We ran r²SCAN on Ga substituting for Sn in Cu2Sn [P4/nmm] (1 in 8) and found that its density of states within about 0.4 eV of the Fermi energy is 0.306 states/eV per atom. When I substituting for Te (site 3 of 4) in TiMo3Te8 [Pmm2] (1 in 16) is calculated with DFT-LDA, the density of states within about 0.4 eV of the Fermi energy is 0.380 states/eV per atom. We ran r2SCAN+D3(BJ) on a Sn atom occupying a Se lattice site (SnSe) (site 4 of 4) in niobium(IV) selenide [P-6m2] (1 out of 24) and found that its density of states within about 0.4 eV of the Fermi energy is 0.629 states/eV per atom. We ran HSE on a neutral Ag-on-Mg antisite in MgAg5Zn2 [I4/mcm] (32-atom cell) and found that its density of states within about 0.4 eV of the Fermi energy is 0.239 states/eV per atom. When Co7Ge3Si3Ti4 [R3m] is calculated with r²SCAN, the density of states within about 0.4 eV of the Fermi energy is 0.724 states/eV per atom. We ran N12 on a neutral Ge-site vacancy (VGe) (6-fold site) in Ge4Ni2Pd [R-3m] (28-atom host supercell) and found that its density of states within about 0.4 eV of the Fermi energy is 0.387 states/eV per atom. We ran r²SCAN on a neutral Si-site vacancy (VSi) in CaPt2SiZn [P4/nmm] (30-atom host supercell) and found that its density of states within about 0.4 eV of the Fermi energy is 0.412 states/eV per atom. When a Pd atom occupying an Ir lattice site (PdIr) in InIr2Sc [P4/mmm] (1 out of 16) is calculated with r2SCAN+SOC, the density of states within about 0.4 eV of the Fermi energy is 0.245 states/eV per atom. We ran rVV10 on Se substituting for Br in TiOBr [Pmmn] (1 in 8) and found that its density of states within about 0.4 eV of the Fermi energy is 0.748 states/eV per atom. When In3PdPt12 [P4/mmm] is calculated with mBEEF, the density of states within about 0.4 eV of the Fermi energy is 0.810 states/eV per atom. When Ca3PtZn8 [R-3m] is calculated with HSE, the density of states within about 0.4 eV of the Fermi energy is 0.362 states/eV per atom. When an As atom occupying a P lattice site (AsP) in CNP2Ti4 [P-3m1] (1 out of 8) is calculated with r²SCAN, the density of states within about 0.4 eV of the Fermi energy is 0.415 states/eV per atom. When a Ge atom occupying a Ga lattice site (GeGa) (6-fold site) in Cu2Ga9Y3 [C2/m] (1 out of 18) is calculated with HSE, the density of states within about 0.4 eV of the Fermi energy is 0.265 states/eV per atom. When a neutral Mo-site vacancy (VMo) in MoSi4TaTi2 [Pmm2] (32-atom host supercell) is calculated with HSE, the density of states within about 0.4 eV of the Fermi energy is 0.358 states/eV per atom. When a neutral P vacancy in Y4AsPSe2 [P2/m] (32-atom cell) is calculated with r²SCAN, the density of states within about 0.4 eV of the Fermi energy is 0.374 states/eV per atom. We ran HSE12s on Al2Ni2Zn [P4/mbm] and found that its density of states within about 0.4 eV of the Fermi energy is 0.155 states/eV per atom, its modulus of rigidity (Hill average) is 82.58 GPa, its Young's modulus (Voigt–Reuss–Hill average) is 207.3 GPa, its stiffness matrix element C11 is 249.5 GPa, its stiffness matrix element C12 is 85.44 GPa and its stiffness matrix element C13 is 97.39 GPa. When a neutral Pt-site vacancy (VPt) in AuBi6Pt [C2/m] (32-atom host supercell) is calculated with optB88-vdW, the density of states within about 0.4 eV of the Fermi energy is 0.473 states/eV per atom. When MnN3Ra [Cmcm] is calculated with r²SCAN, the density of states within about 0.4 eV of the Fermi energy is 0.404 states/eV per atom. We ran GGA-PBEsol on Al3IrMg2 [R-3m] and found that its density of states within about 0.4 eV of the Fermi energy is 0.376 states/eV per atom. We ran GGA-PBEsol on CGeSi3 [Imm2] and found that its density of states within about 0.4 eV of the Fermi energy is 0.084 states/eV per atom. We ran HSE on an In atom occupying a Mg lattice site (InMg) (next to 2 Ag, 6 Au and 6 Mg) in Ag2Au2Mg3 [C2/m] (1 out of 12) and found that its density of states within about 0.4 eV of the Fermi energy is 0.244 states/eV per atom. When a Bi atom occupying a Ta lattice site (BiTa) in SSe3TaW [P-6m2] (1 out of 6) is calculated with rVV10, the density of states within about 0.4 eV of the Fermi energy is 0.361 states/eV per atom. We ran GGA-PBEsol on Ga2MgPtSr [C2] and found that its density of states within about 0.4 eV of the Fermi energy is 0.500 states/eV per atom. When a Ge atom occupying a Sb lattice site (GeSb) in enargite-type Cu3S4Sb (1 out of 4) is calculated with r²SCAN, the density of states within about 0.4 eV of the Fermi energy is 0.291 states/eV per atom. We ran HISS+SOC on Hf substituting for Nb in Nb2Mo2C3 [C2/m] (1 in 8) and found that its density of states within about 0.4 eV of the Fermi energy is 0.299 states/eV per atom. We ran GGA-PBEsol on an Ag atom occupying a Ni lattice site (AgNi) (site 1 of 2) in Hf2Ni2Si3Zr [C2/m] (1 out of 12) and found that its density of states within about 0.4 eV of the Fermi energy is 0.515 states/eV per atom. When a neutral O-site vacancy (VO) (site 2 of 2) in LiO3Ru [C2/m] (30-atom host supercell) is calculated with GGA-PBEsol, the density of states within about 0.4 eV of the Fermi energy is 0.468 states/eV per atom. We ran HSE on a neutral Zr antisite on the Cu site (ZrCu) (site 1 of 3) in Cu9YZr2 [R-3m] (36-atom host supercell) and found that its density of states within about 0.4 eV of the Fermi energy is 0.644 states/eV per atom. We ran r²SCAN on P2Sc3 [Pnma] and found that its density of states within about 0.4 eV of the Fermi energy is 0.675 states/eV per atom. We ran HSE on an Ag atom occupying a W lattice site (AgW) in beta-tungsten diphosphide (dopant: Ag, 8.33%) (remark: doubtful: the average over energy may be far from the value at the Fermi level itself, and can even change the other way) and found that its density of states within about 0.4 eV of the Fermi energy is 0.129 states/eV per atom. We ran r²SCAN on a neutral Sn-site vacancy (VSn) in ClLa5Sn3 [P6_3/mcm] (36-atom host supercell) (remark: doubtful: the average over energy may be far from the value at the Fermi level itself, and can even change the other way) and found that its density of states within about 0.4 eV of the Fermi energy is 0.822 states/eV per atom. When AgAuSn [F-43m] is calculated with HSE12s, the density of states within about 0.4 eV of the Fermi energy is 0.338 states/eV per atom.